LAK with a full core hole on r2SCAN geometries gives an O atom (neighbours Ga at 1.82 Å (which has 5 O), Zn at 1.91 Å (4 O), Zn at 2.07 Å (5 O)) in amorphous In-Ga-Zn-O (In:Ga:Zn = 1:3:2) (defect-free quenched configuration #4, spectral broadening 1 eV, measured ZnO peak used as the energy calibration standard) (remark: such values missed their lab check; a learned potential made the glass) a photon energy at which the O K-edge absorption cross section first reaches 0.25 Mb of 532.09 eV, an O K-edge XAS centroid (528–548 eV) of 538.62 eV, an E_peak (O K-edge XAS, peak 1 of 4) of 534.4 eV, an energy of the 2nd of 4 maxima in the oxygen K-edge X-ray absorption spectrum of 536.9 eV, an energy position of peak 3 of 4 in the O K-edge absorption spectrum of 539.4 eV and a position of the 4th of 4 absorption peaks at the O K edge of 546.5 eV.

r2SCAN with half a core hole predicts that an O atom (neighbours Zn at 1.98 Å (which has 5 O), In at 2.13 Å (4 O), In at 2.16 Å (6 O), In at 2.22 Å (6 O); 2.96 Å from the defect) at an O vacancy (charge 0; the missing O was bonded to 2 In, 1 Ga and 1 Zn; nearest metals Ga at 1.3 Å, In at 2.0 Å, In at 2.4 Å, Zn at 2.5 Å and In at 3.5 Å) in amorphous In-Ga-Zn-O (In:Ga:Zn = 4:1:1) (broadened by 1 eV, energy scale aligned to the experimental peak of ZnO) (remark: such values missed their lab check; a learned potential made the glass) has a photon energy at which the O K-edge absorption cross section first reaches 0.25 Mb of 531.11 eV, an O K-edge XAS centroid (528–548 eV) of 538.73 eV, an E_peak (O K-edge XAS, peak 1 of 6) of 533.2 eV, an energy of the 2nd of 6 maxima in the oxygen K-edge X-ray absorption spectrum of 535.4 eV, an energy position of peak 3 of 6 in the O K-edge absorption spectrum of 537.2 eV and a position of the 4th of 6 absorption peaks at the O K edge of 539.0 eV.

LAK with a full core hole on r2SCAN geometries gives an O atom (neighbours Ga at 1.85 Å (which has 4 O), In at 2.07 Å (5 O), Zn at 2.07 Å (5 O)) in amorphous InGaZnO4 of low density (5.24 g/cm³) (defect-free, quenched sample 2, 1 eV broadening, energy scale calibrated to ZnO's measured peak) (remark: such values missed their lab check; a learned potential made the glass) a photon energy at which the O K-edge absorption cross section first reaches 0.25 Mb of 531.75 eV, an O K-edge XAS centroid (528–548 eV) of 538.49 eV and an O K-edge NEXAFS peak energy (sole peak) of 535.0 eV.

LAK with a full core hole on r2SCAN geometries gives an O atom (neighbours Ga at 1.82 Å (which has 4 O), Zn at 1.99 Å (5 O), In at 2.08 Å (6 O); 3.38 Å from the defect) at an O vacancy (charge 0; the missing O was bonded to 1 In and 2 Ga; nearest metals Ga at 1.5 Å, In at 1.7 Å, Ga at 2.9 Å, In at 3.0 Å and Zn at 3.2 Å) in amorphous In-Ga-Zn-O (In:Ga:Zn = 4:2:3) (broadened by 1 eV, energy scale aligned to the experimental peak of ZnO) (remark: such values missed their lab check; a learned potential made the glass) a photon energy at which the O K-edge absorption cross section first reaches 0.25 Mb of 531.93 eV, an O K-edge XAS centroid (528–548 eV) of 538.71 eV, an E_peak (O K-edge XAS, peak 1 of 3) of 533.7 eV, an energy of the 2nd of 3 maxima in the oxygen K-edge X-ray absorption spectrum of 538.5 eV and an energy position of peak 3 of 3 in the O K-edge absorption spectrum of 540.8 eV.

r2SCAN with a full core hole gives an O atom (neighbours Zn at 1.92 Å (which has 4 O), Zn at 1.96 Å (4 O), Zn at 1.97 Å (4 O), Zn at 2.03 Å (4 O)) in amorphous In-Ga-Zn-O (In:Ga:Zn = 1:1:4) (defect-free quenched configuration #4, spectral broadening 1 eV, measured ZnO peak used as the energy calibration standard) (remark: such values missed their lab check; a learned potential made the glass) a photon energy at which the O K-edge absorption cross section first reaches 0.25 Mb of 532.47 eV, an O K-edge XAS centroid (528–548 eV) of 538.74 eV, an E_peak (O K-edge XAS, peak 1 of 2) of 535.5 eV and an energy of the 2nd of 2 maxima in the oxygen K-edge X-ray absorption spectrum of 537.1 eV.

r2SCAN with a full core hole gives an O atom (neighbours Zn at 1.92 Å (which has 4 O), Zn at 2.08 Å (4 O), In at 2.14 Å (5 O), In at 2.15 Å (5 O); 3.33 Å from the defect) at an O vacancy (charge +2; the missing O was bonded to 3 In and 1 Zn; nearest metals Zn at 2.1 Å, In at 2.2 Å, In at 2.8 Å, In at 2.9 Å and Ga at 3.1 Å) in amorphous In-Ga-Zn-O (In:Ga:Zn = 2:1:1) (broadened by 1 eV, energy scale aligned to the experimental peak of ZnO) (remark: such values missed their lab check; a learned potential made the glass; includes a lasting rearrangement of the glass) a photon energy at which the O K-edge absorption cross section first reaches 0.25 Mb of 531.59 eV, an O K-edge XAS centroid (528–548 eV) of 538.65 eV, an E_peak (O K-edge XAS, peak 1 of 4) of 534.5 eV, an energy of the 2nd of 4 maxima in the oxygen K-edge X-ray absorption spectrum of 539.1 eV, an energy position of peak 3 of 4 in the O K-edge absorption spectrum of 541.5 eV and a position of the 4th of 4 absorption peaks at the O K edge of 544.9 eV.

r2SCAN with half a core hole predicts that an O atom (neighbours Ga at 1.87 Å (which has 4 O), Zn at 1.96 Å (4 O), Zn at 1.99 Å (4 O), Zn at 2.12 Å (4 O); 3.94 Å from the defect) at an O vacancy (charge +2; the missing O was bonded to 2 In and 2 Zn; nearest metals In at 2.0 Å, Zn at 2.4 Å, In at 2.5 Å, Zn at 3.2 Å and Zn at 3.3 Å) in amorphous In-Ga-Zn-O (In:Ga:Zn = 1:1:2) (broadened by 1 eV, energy scale aligned to the experimental peak of ZnO) (remark: such values missed their lab check; a learned potential made the glass; includes a lasting rearrangement of the glass) has a photon energy at which the O K-edge absorption cross section first reaches 0.25 Mb of 532.64 eV, an O K-edge XAS centroid (528–548 eV) of 538.73 eV and an O K-edge NEXAFS peak energy (sole peak) of 537.2 eV.

r2SCAN with a full core hole gives an O atom (neighbours Zn at 2.12 Å (which has 4 O), In at 2.13 Å (5 O), In at 2.16 Å (5 O), Zn at 2.17 Å (5 O); 2.27 Å from the defect) at an O vacancy (charge +2; the missing O was bonded to 1 In and 3 Zn; nearest metals Zn at 2.0 Å, In at 2.3 Å, Zn at 2.4 Å, Zn at 2.5 Å and In at 3.6 Å) in amorphous In-Ga-Zn oxide (In:Ga:Zn = 5:1:6) (1 eV broadening, energy scale calibrated to ZnO's measured peak) (remark: such values missed their lab check; a learned potential made the glass) a photon energy at which the O K-edge absorption cross section first reaches 0.25 Mb of 531.24 eV, an O K-edge XAS centroid (528–548 eV) of 538.14 eV, an E_peak (O K-edge XAS, peak 1 of 5) of 532.5 eV, an energy of the 2nd of 5 maxima in the oxygen K-edge X-ray absorption spectrum of 537.2 eV, an energy position of peak 3 of 5 in the O K-edge absorption spectrum of 539.4 eV and a position of the 4th of 5 absorption peaks at the O K edge of 543.5 eV.

r2SCAN with a full core hole gives an O atom (neighbours Ga at 1.84 Å (which has 4 O), In at 2.18 Å (6 O), In at 2.20 Å (6 O), Zn at 2.21 Å (4 O)) in amorphous In-Ga-Zn oxide (In:Ga:Zn = 5:1:3) (defect-free, quenched sample 1, 1 eV broadening, energy scale calibrated to ZnO's measured peak) (remark: such values missed their lab check; a learned potential made the glass) a photon energy at which the O K-edge absorption cross section first reaches 0.25 Mb of 532.42 eV, an O K-edge XAS centroid (528–548 eV) of 538.31 eV, an E_peak (O K-edge XAS, peak 1 of 2) of 534.5 eV and an energy of the 2nd of 2 maxima in the oxygen K-edge X-ray absorption spectrum of 539.5 eV.

LAK with a full core hole on r2SCAN geometries predicts that an O atom (neighbours In at 2.02 Å (which has 5 O), In at 2.15 Å (6 O), In at 2.17 Å (5 O)) in In2O3 in the amorphous phase (defect-free quenched configuration #2, spectral broadening 1 eV, measured ZnO peak used as the energy calibration standard) (remark: such values missed their lab check; a learned potential made the glass) has a photon energy at which the O K-edge absorption cross section first reaches 0.25 Mb of 531.15 eV, an O K-edge XAS centroid (528–548 eV) of 538.10 eV, an E_peak (O K-edge XAS, peak 1 of 3) of 533.3 eV, an energy of the 2nd of 3 maxima in the oxygen K-edge X-ray absorption spectrum of 537.4 eV and an energy position of peak 3 of 3 in the O K-edge absorption spectrum of 539.8 eV.

r2SCAN with a full core hole gives an O atom (of a hydroxyl; neighbours Ga at 1.87 Å (which has 4 O), Zn at 1.98 Å (4 O); H at 0.987 Å; 0.99 Å from the defect) at interstitial H (charge +1; as a hydroxyl; nearest metals Zn at 2.4 Å, Ga at 2.4 Å, In at 2.4 Å, Ga at 2.8 Å and In at 2.8 Å) in amorphous In-Ga-Zn oxide (In:Ga:Zn = 1:2:1) (1 eV broadening, energy scale calibrated to ZnO's measured peak) (remark: such values missed their lab check; a learned potential made the glass) a photon energy at which the O K-edge absorption cross section first reaches 0.25 Mb of 533.79 eV, an O K-edge XAS centroid (528–548 eV) of 539.56 eV, an E_peak (O K-edge XAS, peak 1 of 2) of 537.7 eV and an energy of the 2nd of 2 maxima in the oxygen K-edge X-ray absorption spectrum of 541.6 eV.

LAK with a full core hole on r2SCAN geometries gives an O atom (of a hydroxyl; neighbours Ga at 1.90 Å (which has 5 O), Ga at 2.01 Å (6 O); H at 0.969 Å; 0.97 Å from the defect) at interstitial H (charge +1; as a hydroxyl; nearest metals Ga at 2.3 Å, Ga at 2.6 Å, Ga at 2.7 Å, Ga at 2.8 Å and Ga at 2.9 Å) in Ga2O3 in the amorphous phase (broadened by 1 eV, energy scale aligned to the experimental peak of ZnO) (remark: such values missed their lab check; a learned potential made the glass; includes a lasting rearrangement of the glass) a photon energy at which the O K-edge absorption cross section first reaches 0.25 Mb of 533.90 eV, an O K-edge XAS centroid (528–548 eV) of 539.64 eV, an E_peak (O K-edge XAS, peak 1 of 2) of 536.0 eV and an energy of the 2nd of 2 maxima in the oxygen K-edge X-ray absorption spectrum of 541.7 eV.